Simulation summary

Ga3AlP2Sb2 (R3m) / r²SCAN / a-axis length 4.106 Å / c-axis lattice parameter 40.38 Å
face-centered cubic zirconium / r²SCAN / a-axis length 4.536 Å / mass per unit volume 6.493 g/cc / average nearest-neighbour interatomic distance 3.207 Å / minimum distance between any two atoms 3.207 Å [experiment: Zr (P63/mmc): density 6.506 g/cm³ (at STP)]
Rb3CrH6 (Fm-3m, no. 225) / r²SCAN / a-axis length 8.831 Å
YNpSb2 (P4/mmm, no. 123), Zr_Np, 1/8 substitution / GGA-PBEsol / a-axis length 4.310 Å / c-axis lattice parameter 6.083 Å / average distance from the impurity site to the 6 nearest atoms 2.978 Å / volume change per atom -1.020 %
YPd3AuB (P6/mmm, no. 191), Hf_Y (18-fold site), 1/6 substitution / r²SCAN / a-axis length 5.438 Å / c-axis lattice parameter 7.587 Å / average distance from the impurity site to the 18 nearest atoms 3.079 Å / volume change per atom -0.718 %
CsKMg2Sb2 (P4mm) / r²SCAN / a-axis length 4.880 Å / c-axis lattice parameter 8.853 Å
W6IrCo (Pm-3, no. 200), In_Ir, 1/4 substitution / GGA-PBEsol / a-axis length 4.936 Å / average distance from the impurity site to the 12 nearest atoms 2.792 Å / volume change per atom 0.795 %
γ′-trinickel aluminide, Li_Ni, 1/24 substitution / r²SCAN / a-axis length 3.530 Å / average distance from the impurity site to the 12 nearest atoms 2.511 Å / volume change per atom 0.264 %
lanthanum diselenide (P21/c, no. 14), Bi_Se (next to 1 Se), 1/16 substitution / r²SCAN / a-axis length 8.751 Å / lattice parameter b 4.274 Å / c-axis lattice parameter 8.555 Å / mean dopant–nearest-neighbour distance 2.743 Å / volume change per atom 1.041 %
Ta17VN9 (Cm, no. 8) / r²SCAN / a-axis length 11.12 Å / lattice parameter b 9.144 Å / c-axis lattice parameter 7.225 Å
La5Ru3Al2 (I213, no. 199), Mn_Ru, 1/12 substitution / r²SCAN / a-axis length 9.983 Å / average distance from the impurity site to the 6 nearest atoms 2.915 Å / volume change per atom 0.986 %
Au3Ag2CuIn2 (Cm, no. 8) / GGA-PBEsol / a-axis length 18.76 Å / lattice parameter b 3.012 Å / c-axis lattice parameter 5.178 Å / mass per unit volume 12.97 g/cc / average nearest-neighbour interatomic distance 2.772 Å / conventional unit cell angle β 105.8 degrees
Au5Ag4Zn4 (I4/m, no. 87) / r²SCAN / a-axis length 10.12 Å / c-axis lattice parameter 4.156 Å / mass per unit volume 13.09 g/cc / average nearest-neighbour interatomic distance 2.687 Å / minimum distance between any two atoms 2.646 Å
HfWTi2C4 (R-3m, no. 166), N_C (next to 3 Hf and 3 Ti), 1/16 substitution / r²SCAN / a-axis length 3.124 Å / c-axis lattice parameter 30.44 Å / average distance from the impurity site to the 6 nearest atoms 2.239 Å / volume change per atom -0.196 %
PtPd12In3 (P4/mmm, no. 123) / r²SCAN / a-axis length 3.967 Å / c-axis lattice parameter 15.96 Å
dizirconium carbide (C2/m, no. 12), S_C, 1/12 substitution / r²SCAN / a-axis length 5.820 Å / lattice parameter b 3.361 Å / c-axis lattice parameter 5.720 Å / average distance from the impurity site to the 6 nearest atoms 2.473 Å / volume change per atom 1.205 %
Ba2LaNbO6 (C2/m, no. 12), S_O (5-fold site), 1/24 substitution / HSE / a-axis length 10.63 Å / lattice parameter b 6.062 Å / c-axis lattice parameter 6.138 Å / mean dopant–nearest-neighbour distance 2.495 Å / volume change per atom 2.896 %
Hg3Zn3SeTe5 (Pm, no. 6) / r²SCAN / a-axis length 6.271 Å / lattice parameter b 4.430 Å / c-axis lattice parameter 13.29 Å
Ti2WC2 (R3m, no. 160), Mo_W, 14.3% Mo substitution / r²SCAN / a-axis length 3.034 Å / c-axis lattice parameter 21.82 Å / average distance from the impurity site to the 3 nearest atoms 2.115 Å / volume change per atom 0.058 %
Al2SiS (I-42d, no. 122), Sn_Al, 1/32 substitution / r²SCAN / a-axis length 5.555 Å / c-axis lattice parameter 11.31 Å / average distance from the impurity site to the 4 nearest atoms 2.641 Å / volume change per atom 0.774 %
Ba5Ge2Bi (I4/mcm, no. 140) / r²SCAN / a-axis length 8.887 Å / c-axis lattice parameter 16.28 Å
GeSi2 (P2/m, no. 10), Al_Si (next to 2 Ge and 2 Si), 1/16 substitution / r²SCAN / a-axis length 6.748 Å / lattice parameter b 3.903 Å / c-axis lattice parameter 9.640 Å / average distance from the impurity site to the 4 nearest atoms 2.434 Å / volume change per atom 1.085 %
La2YScO6 (Pm, no. 6), Sr_La (site 2 of 2), 1/8 substitution / GGA-PBEsol / a-axis length 5.888 Å / lattice parameter b 3.861 Å / c-axis lattice parameter 6.303 Å / average distance from the impurity site to the 7 nearest atoms 2.561 Å / volume change per atom -0.796 %
ferroelectric KDP, Si_P, 1/4 substitution / HSE / a-axis length 10.68 Å / lattice parameter b 10.87 Å / c-axis lattice parameter 7.106 Å / average distance from the impurity site to the 4 nearest atoms 1.631 Å / volume change per atom 2.831 %
La5GeSe4 (I4/m, no. 87) / r²SCAN / a-axis length 9.733 Å / c-axis lattice parameter 6.139 Å
Zr2V3W (R-3m, no. 166), Nb_Zr, 12.5% Nb substitution / r²SCAN / a-axis length 5.297 Å / c-axis lattice parameter 12.44 Å / average distance from the impurity site to the 16 nearest atoms 3.070 Å / volume change per atom -1.033 %
Zr6Al2P (P-62m) / r²SCAN / a-axis length 7.587 Å / c-axis lattice parameter 3.697 Å
α-tungsten carbide, Ti_W, 1/18 substitution / r²SCAN / a-axis length 2.915 Å / c-axis lattice parameter 2.831 Å / average distance from the impurity site to the 6 nearest atoms 2.223 Å / volume change per atom 0.047 %
Pd6Ag2Cu3 (R-3m), Pt substituting for Pd (next to 6 Cu and 6 Pd), 16.7% Pt / r²SCAN / a-axis length 2.759 Å / c-axis lattice parameter 72.56 Å / average distance from the impurity site to the 12 nearest atoms 2.698 Å / volume change per atom 0.186 %
Zr3GeN (Cmcm, no. 63), Sc_Zr (14-fold site), 1/18 substitution / r²SCAN / a-axis length 3.487 Å / lattice parameter b 11.20 Å / c-axis lattice parameter 8.640 Å / average distance from the impurity site to the 2 nearest atoms 2.244 Å / volume change per atom -0.107 %
CaCu8As4 (I4/m, no. 87) / r²SCAN / a-axis length 10.27 Å / c-axis lattice parameter 3.832 Å
ordered GaAs0.75Sb0.25 (P1, no. 1), Si_Ga (site 8 of 8), 1/16 substitution / r²SCAN / a-axis length 4.087 Å / lattice parameter b 7.113 Å / c-axis lattice parameter 13.98 Å / average distance from the impurity site to the 4 nearest atoms 2.459 Å / volume change per atom 0.275 %